Simulation summary

Within HSE03, the (110) face of orthorhombic aluminum selenide (Al2Se3) (Imm2) (14.5-Å-thick slab) is found to have an electron affinity of 3.8 eV. A (11-20) surface slab of BaCdOS (film thickness ~8 Å, plane indexed on the ordered lattice, Sr replacing the outermost Ba atoms) was studied in HSE06, where its electron affinity equals 2.4 eV.